Computed values

otherwise H-covered silicon(001)-2×1, strained by −1.5% in-plane, reaction Cl* + H* → HCl(g) (recombinative desorption; both atoms leave one Si atom) with both atoms from the first of two neighbouring top atoms that aren't dimerised (SiH-Cl and SiH-H), slab model with a 2.29 nm² lateral cell / RPBE//r2SCAN+rVV10 (remark: not checked against measurements) / ΔE_rxn (separated products): 1.78 eV / energy of reaction to the adsorbed products (desorption not included): 1.75 eV / E_des (product): 0.03 eV
reaction Ru(C2H5)Cp(CO)* → RuCp(CO)* + C2H5* on Ru(10-11) / RPBE//rev-vdW-DF2 (remark: this method puts whole depositions too far uphill; a bond is so stretched that an adsorbate may be little more than its pieces) / ΔE_rxn (species adsorbed separately): -0.66 eV
fluorinated ZnO(10-10) in the wurtzite structure, 11.9×10¹⁴ F/cm², ligand transfer F* + AlCl3 → Cl* + AlFCl2, which hands Cl to a top Zn atom (originally bonded to 4 F and 1 O), periodic surface cell, 1.34 nm² in area / rev-vdW-DF2//r2SCAN+rVV10 (remark: not checked against measurements; other bonds change too; the surface is metastable, as it has a lower form) / overall reaction energy, separated reactants to separated products: -0.77 eV / reaction energy to the adsorbed products, referenced to the separated reactants, excluding desorption: -3.16 eV / reaction energy of the product desorption step: 2.39 eV
the reaction Ti(N(CH3)2)2* → Ti(N(CH3)2)* + N(CH3)2* on Al-terminated γ-TiAl(110) / rev-vdW-DF2 (remark: this method puts whole depositions too far uphill) / ΔE_rxn (species adsorbed separately): 0.72 eV
bare W(110), reaction Mo(NtBu)2(NMe2)2 → Mo(NtBu)(NMe2)2* + NtBu* (Mo(NtBu)2(NMe2)2 = bis(tert-butylimido)bis(dimethylamido)molybdenum) at a full inhibitor layer of trimethoxy(propyl)silane (bound by Si(nPr)(OMe)3 → SiC5H13O2* + CH2O* + ½ H2; 2.0 per nm²), less one molecule per cell,, 1.48 nm² cell / optB88-vdW//r2SCAN+rVV10 (remark: not checked against measurements; the reference layer relaxed to a lower form) / energy of the adsorbed products relative to the separated reactants: -1.03 eV
cyclo[C(CH2CH2)CHCHCHCH]* → cyclo[C(CHCH2)CHCHCHCH]* + H* on Mo(110) / optB88-vdW//rev-vdW-DF2 (remark: not checked against measurements) / ΔE_rxn (species adsorbed separately): -0.84 eV
the reaction NH* + O* → OH* + N* on Cu(111) / optB88-vdW//rev-vdW-DF2 (remark: not checked against measurements) / ΔE_rxn (species adsorbed separately): 0.69 eV
surface reaction IrF(ads) + H(ads) → Ir(ads) + HF(ads) on Ir(211) / rev-vdW-DF2 (remark: this method puts whole depositions too far uphill) / ΔE_rxn (species adsorbed separately): 1.26 eV
surface reaction SiH2CH2CHCH2* → SiHCH2CHCH2* + H* on the Ni-terminated δ-Ni2Si(100) surface (axes b < a < c) / RPBE//rev-vdW-DF2 (remark: not checked against measurements) / ΔE_rxn (species adsorbed separately): 0.38 eV
O2(a) → 2 O(a) over Rh(211) predosed with O to 16.9 atoms/nm², slab area 1.07 × 10⁻¹⁴ cm² per cell / optB88-vdW//rev-vdW-DF2 (remark: not checked against measurements; the surface itself rearranges; the layer rearranges into a higher form than its reference, and a lower one may exist; an adsorbed state may be short-lived; the layer has a lower arrangement that the search missed; may include a further rebuilding of the surface; the layer is metastable; the products may have a lower form, or attract) / ΔE_rxn (species adsorbed separately): -0.34 eV
otherwise Cl-covered Si(001)-2×1, reaction CH3* + H* → CH4(g) (recombinative desorption) at the two atoms of one dimer (Si-CH3 and Ge-H), 2.36 nm² cell / RPBE//r2SCAN+rVV10 (remark: not checked against measurements; other bonds change too; the surface rearranged as it relaxed) / reaction energy to the separated products: 0.97 eV / reaction energy (to the adsorbed products, before desorption): 1.11 eV / energy cost of releasing the product molecule from the surface into the gas phase: -0.15 eV
reaction between surface-bound H2O and one bromine adatom that leaves HBr and OH adsorbed on the Si-terminated (10-11) face of hexagonal MoSi2 / rev-vdW-DF2 (remark: not checked against measurements; the surface itself rearranges) / ΔE_rxn (species adsorbed separately): 0.42 eV